{"compound": "rhodium germanide (Rh2Ge)", "space_group": "#62", "system": "relaxed using the r2SCAN functional, b the shortest axis and c the longest", "method": "PBEsol + Boltzmann transport with a constant relaxation time", "remark": "the same calculation in r2SCAN missed its lab check on Hall coefficients for a constant mean free path", "ordinary Hall effect (OHE) coefficient in a weak a-axis magnetic field at 295 K (negative for electrons) [×10⁻¹⁰ m³/C]": 2.51, "low-field ordinary Hall constant at 295 K for a field applied along the b direction (positive if hole-like) [×10⁻¹⁰ m³/C]": -0.756, "initial slope dρ_H/dB of the ordinary Hall resistivity at 295 K for B ∥ c (negative if electron-like) [×10⁻¹⁰ m³/C]": -4.12, "orientationally averaged weak-field ordinary Hall coefficient at 295 K [×10⁻¹⁰ m³/C]": -0.789}
{"compound": "a free-standing (-111) film of 2 cation layers cut from monoclinic (P21/c) HfO2", "system": "in-plane lattice relaxed, with areas as cut, bare", "method": "one-shot HSE06 on r2SCAN+rVV10 orbitals and geometries", "remark": "not checked against measurements; the k-mesh can miss a band edge", "electron affinity from the bulk CBM, averaged over both surfaces [eV]": 2.22}
{"compound": "second transition state in the aqueous cleavage of the Si-N bond of Si(NHSiH3)2(OH)-NHSiH3 (a cluster model of silicon nitride) by H3PO4 with H3O⁺", "system": "3 further explicit waters, etchant at 1 mol/L, its parts already together, associative path; at this point: H transfer", "method": "ωB97M-V/SMD//B3LYP-D4", "WBI of the Si–N bond to the leaving group": 0.43, "IAO partial charge of the central Si [e]": 1.75, "IAO atomic charge on the departing N atom [e]": -0.94}
{"compound": "the gas-phase dissociative electron attachment e⁻ + WF5(OiPr) → WF4(OiPr) + F⁻", "method": "PBE0-D3(BJ)//ωB97X-D3(BJ)", "remark": "not checked against measurements", "thermodynamic threshold (T = 0 K) [eV]": 1.70}
{"compound": "Si(001)-2×1 with all other surface sites capped by H", "system": "band of the bend of GeH bonded to Ge and two Si (2 modes per cell) at the reacting site after the step AsH3(g) → AsH2* + H* (at the two atoms of one dimer (bare Ge and bare Ge)), simulation cell of 2.4 nm²", "method": "DFT-PBEsol", "remark": "not checked against measurements; the product may have lower forms; rough, from few k-points", "infrared band strength per cell, summed over the two in-plane axes [km/mol]": 600}
{"compound": "β-Si3N4(0001) functionalized with NH2 at 6.0/nm² and NH at 6.0/nm²", "system": "band of the scissor of NH2 bonded to Si (3 modes per cell) at the reacting site after the step N-H* + Hf(NMe2)4 → N-Hf(NMe2)3* + HNMe2, simulation cell of 1.5 nm²", "method": "r2SCAN+rVV10", "remark": "not checked against measurements; the product may have lower forms", "surface-normal component of the infrared intensity per cell [km/mol]": 63}
{"compound": "reaction Ru(EtCp)(dmpd)* → Ru(cyclo[C(CH2CH2)CHCHCHCH])(dmpd)* + H* on Ru(10-11)", "system": "dmpd: 2,4-dimethylpentadienyl", "method": "RPBE//rev-vdW-DF2", "Ea,app (from the gas-phase reactant) [eV]": 2.04}
{"compound": "gas-phase reaction HfCl3(OEt) → HfCl3 + OEt", "method": "a collision-limit estimate on ωB97M-V//PBE0-D3(BJ)", "remark": "not checked against measurements", "upper bound on log10(k∞/s⁻¹) at 200 °C": -37.0, "upper bound on log10(k∞/s⁻¹) at 300 °C": -27.2, "upper bound on log10(k∞/s⁻¹) at 400 °C": -20.3}